Computed values

| Formula | System | Method | Remark | Result |
|---|---|---|---|---|
| Si(100)-(2×1), with one Br on each dimer atom | etch step (*Si)2(*SiBr)SiBr + H(g) → (*Si)(*SiBr)SiHBr + *Si• (H• breaking the Si-Si back bond), 1.18 nm² cell | HSE06-D3(BJ)//r2SCAN+rVV10 with a CCSD(T) cluster correction | not checked against measurements | reactant adsorption energy before reaction (negative means binding) -0.03 eV; E(product) − E(separated reactants) -0.71 eV |
| GaN(0001) with adsorbed H | reaction AlCH3(g) + H* → AlH(CH3)* (insertion in a surface bond) at a surface Ga atom, three-quarters of the surface atoms H-terminated, A = 1.05 nm² per cell | r2SCAN+rVV10 | not checked against measurements | reactant adsorption energy (negative if bound) -3.02 eV; energy of the product relative to the separated reactants -2.53 eV |
| (101) surface of α-cristobalite SiO₂ with 4.9 Q³ silanols per nm² | reaction O-AlEt2* + H2 → O-AlHEt* + C2H6 (co-reactant's ligand exchange; following O-H* + AlEt3 → O-AlEt2* + C2H6; the grafted Al is bonded to one O and one OH of the surface), periodic cell with a 1.63 nm² cross section | HSE06-D3(BJ)//r2SCAN+rVV10 | not checked against measurements | E_ads before reaction (negative = bound) -0.09 eV; energy of the separated products relative to the separated reactants -0.27 eV; E_rxn at the preferred site among those considered (non-interacting reactants to non-interacting products) -0.45 eV; reaction energy from isolated reactants to adsorbed products (before desorption) 0.04 eV |
| pristine amorphous HfO₂ surface | ligand transfer O* + MoF6 → O-MoF5* + F*, which hands F to a top Hf atom (originally bonded to 5 O), lateral cell area of 1.19 nm² | r2SCAN+rVV10 | not checked against measurements; one patch of a glass that a learned potential made | reactant adsorption energy before reaction (negative means binding) -2.96 eV; E(product) − E(separated reactants) -3.32 eV; E_rxn at the lowest-energy site found, separated reactants → product -3.57 eV |